First-principles data

| formula | space group | functional | result |
|---|---|---|---|
| NaTlCO3 | C2/m | r²SCAN | distance to the convex hull 21 meV/atom; energy of cohesion 4.75 eV/atom; ρ 5.64 g/cm³; formation enthalpy with spin-orbit coupling -1.505 eV/atom |
| LaMgIr | Pnma | r²SCAN | unscreened free-carrier plasma energy ħω_p 3.29 eV; lowest of the three principal unscreened plasma energies 2.86 eV; lowest-energy plasmon 12.48 eV; solar energy absorption of an opaque layer 43 %; visible transmittance T_vis at a film thickness of 10 nm 22 %; bandwidth of hyperbolic dispersion 0.00 eV |